compound  symmetry  functional  300 K mean free path of conduction electrons [nm]
MgRh₂Ga  Fm3̄m, cubic  phonons alone in PBEsol, at 300 K  33.3
Ni₃InPbS₂  R3̄m, rhombohedral  phonons alone in PBEsol, at 300 K  3.1